clean NiAl(110), intact adsorbed NbCl5, surface coverage 1.08 nm⁻² by r²SCAN on r²SCAN+rVV10 geometries => work function after adsorption 5.70 eV